Simulation summary

When a Pt_Se⁰ center (site 3 of 4) in TiSnPt2Se8 (C2/m) (24 atoms per supercell) is calculated with rVV10 (remark: doubtful: it relaxed to a cell whose proportions differ from the given one's by over 8%), the density of states within about 0.4 eV of the Fermi energy is 0.406 states/eV per atom. When LaMo23Ir8 (I-4m2) is calculated with MS1 (remark: doubtful: the cell's symmetry or starting geometry may have kept it from a lower structure), the density of states within about 0.4 eV of the Fermi energy is 1.079 states/eV per atom. When a Va_Ga⁰ center (site 3 of 3) in Mg2PdGa8 (P4/mmm) (33 atoms per supercell) is calculated with DFT-r2SCAN, the density of states within about 0.4 eV of the Fermi energy is 0.334 states/eV per atom. When Pb substituting for Ga in Mn2Fe4Ga2C (P4/mmm) (25% Pb) is calculated with N12, the density of states within about 0.4 eV of the Fermi energy is 0.889 states/eV per atom, the degree of spin polarisation around EF is -39.54 %, the total spin magnetic moment of the cell is 24.16 Bohr magnetons and the max. atomic spin moment ms is 2.199 Bohr magnetons.